Calculated properties

transition-state theory on optB88-vdW//r2SCAN+rVV10 run on amorphous SiO2 surface bearing 4.1 OH groups per nm², reaction [C2H3O2]* + Ru(chd)(CO)3 → [C2H3O2]Ru(chd)(CO)2* + CO (Ru(chd)(CO)3 = tricarbonyl(1,3-cyclohexadiene)ruthenium) at a full inhibitor layer of acetic acid (bound by AcOH + OH* → C2H3O2* + H2O; 3.4 per nm²), 1.45 nm² cell, gas at 10 Pa (remark: not checked against measurements; from a constrained structure, not a true saddle; one patch of a glass that a learned potential made; the slab has a lower form; with estimated vibrations) finished: lg(k/s⁻¹) for the reaction starting from the adsorbed state, 250 °C = -2.3
transition-state theory on optB88-vdW//r2SCAN+rVV10 run on clean Ru(0001) surface, reaction [C4H7O]* + Ru(tmm)(CO)3 → [C4H7O]Ru(tmm)(CO)2* + CO (Ru(tmm)(CO)3 = tricarbonyl(trimethylenemethane)ruthenium) at a full inhibitor layer of butanal (bound by butanal → C4H7O* + ½ H2; 3.8 per nm²), less one molecule per cell,, 1.57 nm² cell, gas at 10 Pa (remark: not checked against measurements; from a constrained structure, not a true saddle; with estimated vibrations) finished: lg(k/s⁻¹) for the reaction starting from the adsorbed state, 250 °C = 11.6, log10(k_rev/s⁻¹) at 250 °C = 6.3, decadic logarithm of the reaction probability per incident molecule at 250 °C = -4.1
transition-state theory on HSE06-D3(BJ)//r2SCAN+rVV10 run on amorphous Al2O3 surface bearing 7.2 OH groups per nm², reaction GeCl4 → GeCl3* + Cl*, 1.11 nm² cell, gas at 10 Pa (remark: r2SCAN+rVV10 missed its lab check on sticking probabilities; a lower path may exist; includes a surface proton's move; one patch of a glass that a learned potential made; the saddle may be that of another motion; the slab has a lower form; with estimated vibrations) finished: lg(k/s⁻¹) for the reaction starting from the adsorbed state, 250 °C = 4.3
transition-state theory on rev-vdW-DF2//r2SCAN+rVV10 run on bare W(110), reaction [C4H10N]* + HfCp(NMe2)3 → NMe2* + [C4H10N]Hf(C5H5)(NMe2)2 (HfCp(NMe2)3 = (cyclopentadienyl)tris(dimethylamido)hafnium) at a full inhibitor layer of butylamine (bound by BuNH2 → C4H10N* + ½ H2; 6.1 per nm²), less one molecule per cell,, 1.48 nm² cell, gas at 10 Pa (remark: not checked against measurements; from a constrained structure, not a true saddle; with estimated vibrations) finished: lg(k/s⁻¹) for the reaction starting from the adsorbed state, 250 °C = -70.1